Compound & Symmetry & Method & Result \\
\hline
CdI2-type SiS$_2$ & - & r2SCAN+rVV10 & energy of the self-trapped hole level above the valence band maximum 0.78 eV; self-trapping energy E$_{ST}$ of a hole 0.20 eV \\
NbLi$_5$O$_5$ & C2/m & r2SCAN & energy of the self-trapped hole level above the valence band maximum 2.26 eV; self-trapping energy E$_{ST}$ of a hole 0.81 eV \\
In$_4$GeS$_4$ & Pa$\bar{3}$ & r2SCAN & energy of the self-trapped hole level above the valence band maximum 0.42 eV; self-trapping energy E$_{ST}$ of a hole 0.01 eV \\
CaAl$_2$SiO$_8$H$_4$ & I4$_1$/a & r2SCAN & energy of the self-trapped hole level above the valence band maximum 2.43 eV; self-trapping energy E$_{ST}$ of a hole 0.99 eV \\
LiSc$_8$N$_4$H$_7$F$_{20}$ & P1 & r2SCAN & energy of the self-trapped hole level above the valence band maximum 3.13 eV; self-trapping energy E$_{ST}$ of a hole 1.57 eV \\
Be$_2$MgS$_3$ & Cc & r2SCAN & energy of the self-trapped hole level above the valence band maximum 1.01 eV; self-trapping energy E$_{ST}$ of a hole 0.01 eV \\
ScSbO$_3$ & R3m & r2SCAN & energy of the self-trapped hole level above the valence band maximum 1.90 eV; self-trapping energy E$_{ST}$ of a hole 0.46 eV \\
Sr7Zr(BO3)6 & R-3 & r2SCAN & energy of the self-trapped hole level above the valence band maximum 2.47 eV; self-trapping energy E$_{ST}$ of a hole 1.04 eV \\
BaZn$_3$N$_3$H$_6$ClF$_4$ & P1 & r2SCAN & energy of the self-trapped hole level above the valence band maximum 3.16 eV; self-trapping energy E$_{ST}$ of a hole 0.98 eV \\
Hf$_{15}$Ca$_{16}$TeO$_{48}$ & P1 & r2SCAN & energy of the self-trapped hole level above the valence band maximum 2.17 eV; self-trapping energy E$_{ST}$ of a hole 0.82 eV \\
ZnCl$_2$ & P2$_1$/c & r2SCAN+rVV10 & energy of the self-trapped hole level above the valence band maximum 2.26 eV; self-trapping energy E$_{ST}$ of a hole 0.79 eV \\
CuN$_2$AsF$_6$ & P2$_1$/c & r2SCAN+rVV10 & energy of the self-trapped hole level above the valence band maximum 2.88 eV; self-trapping energy E$_{ST}$ of a hole 1.47 eV \\
Dy$_4$O$_5$S & P$\bar{3}$m1 & r2SCAN & energy of the self-trapped hole level above the valence band maximum 1.22 eV; self-trapping energy E$_{ST}$ of a hole 0.22 eV \\
K$_2$N$_2$O$_5$ & Pmn2$_1$ & r2SCAN & energy of the self-trapped hole level above the valence band maximum 3.19 eV; self-trapping energy E$_{ST}$ of a hole 1.56 eV \\
gurimite (V$_2$Ba$_3$O$_8$) & - & r2SCAN & energy of the self-trapped hole level above the valence band maximum 1.49 eV; self-trapping energy E$_{ST}$ of a hole 0.58 eV; STH level depth on oxygen 1.49 eV \\
Na$_2$Sr$_4$O$_{10}$ & C2/c & r2SCAN & energy of the self-trapped hole level above the valence band maximum 2.79 eV; self-trapping energy E$_{ST}$ of a hole 1.27 eV \\
Al$_2$Sr$_3$O$_6$ & I4/mmm & r2SCAN & energy of the self-trapped hole level above the valence band maximum 0.96 eV; self-trapping energy E$_{ST}$ of a hole 0.26 eV \\
gamma-MoBi$_2$O$_6$ & - & r2SCAN & energy of the self-trapped hole level above the valence band maximum 0.91 eV; self-trapping energy E$_{ST}$ of a hole 0.26 eV \\
La$_2$BaO$_4$ & Pnma & r2SCAN & energy of the self-trapped hole level above the valence band maximum 1.20 eV; self-trapping energy E$_{ST}$ of a hole 0.45 eV \\
In$_2$LiK$_5$NHS$_5$ & P$\bar{1}$ & r2SCAN+rVV10 & energy of the self-trapped hole level above the valence band maximum 1.63 eV; self-trapping energy E$_{ST}$ of a hole 0.74 eV \\
Ta$_2$ZrO$_7$ & Cm & r2SCAN & energy of the self-trapped hole level above the valence band maximum 2.33 eV; self-trapping energy E$_{ST}$ of a hole 0.93 eV \\
C$_2$O$_5$F$_2$ & P4$_1$2$_1$2 & r2SCAN+rVV10 & energy of the self-trapped hole level above the valence band maximum 2.19 eV; self-trapping energy E$_{ST}$ of a hole 0.87 eV \\
α-eucryptite (AlLiSiO$_4$) & R3 & r2SCAN & energy of the self-trapped hole level above the valence band maximum 2.40 eV; self-trapping energy E$_{ST}$ of a hole 0.98 eV; STH level depth on oxygen 2.40 eV \\
Sr$_3$SiO$_5$ & P4/ncc & r2SCAN & energy of the self-trapped hole level above the valence band maximum 1.90 eV; self-trapping energy E$_{ST}$ of a hole 0.78 eV \\